## Au₂Nb (space group I4/mmm), Zr replacing Nb (Zr_Nb), 1 in 9
HSE06 results
substitution energy: -1.13 eV

## ZrCaSi₂O₇ (space group C2), Ge replacing Si (Ge_Si), 1 in 6
r2SCAN results
remark: doubtful: the cell isn't fully relaxed
substitution energy: 3.75 eV

## ordered AlP₀.₂₅As₀.₇₅ (space group P4̄m2), Be replacing Al (Be_Al) (next to 4 As), 1 in 16
r2SCAN results
substitution energy: 1.58 eV

## Co₃IrRu₂ (space group Amm2), In replacing Ru (In_Ru) (site 1 of 2), 1 in 12
SevenNet-0 (machine-learned potential) results
substitution energy: 0.68 eV